- Zn$_{3}$CdO$_{4}$ (No. 215): strained cells' stresses (r2SCAN+rVV10) P-wave modulus (AMSET input) 181 GPa
- ZnCuAgSiSe$_{4}$ (No. 82): strained cells' stresses (r2SCAN) P-wave modulus (AMSET input) 96 GPa
- Mo$_{2}$TeSe$_{3}$ (No. 57), temperature: 300, bands: hse06, carriers: electrons, doping: 19: strained cells' stresses (r2SCAN+rVV10) P-wave modulus (AMSET input) 88 GPa
- Cu$_{2}$Sr$_{4}$O$_{7}$ (No. 12), temperature: 900, bands: hse06, carriers: electrons, doping: 19: strained cells' stresses (r2SCAN+U) P-wave modulus (AMSET input) 124 GPa
- Be$_{2}$TeSe (No. 122): strained cells' stresses (r2SCAN+rVV10) P-wave modulus (AMSET input) 136 GPa
- SnLi$_{2}$S$_{3}$ (No. 9): strained cells' stresses (r2SCAN) P-wave modulus (AMSET input) 54 GPa
- ZrGeO$_{3}$ (No. 148): strained cells' stresses (r2SCAN+U+rVV10) P-wave modulus (AMSET input) 76 GPa
- ZnMg$_{2}$SeS$_{2}$ (No. 36): strained cells' stresses (r2SCAN+rVV10) P-wave modulus (AMSET input) 93 GPa